Computed values

1. cubic Y2O3 (space group Ia-3), F on O's site next to a vacancy of Y: HSE06 hybrid DFT metastable ε(0/-1) − E_v 1.54 eV, metastable E_c − ε(0/-1) 4.11 eV, metastable ε(-1/-2) − E_v 1.39 eV, metastable E_c − ε(-1/-2) 4.27 eV
2. AlN, Al-site Be next to N-site C: HSE06 hybrid DFT (remark: Be_Al–C_N(+6) can rearrange into a lower defect; Be_Al–C_N(+6) may not be converged; C_N(+5) may not be converged) binding energy E_b (Fermi energy at the valence band edge, energy cost of separating the pair) 3.96 eV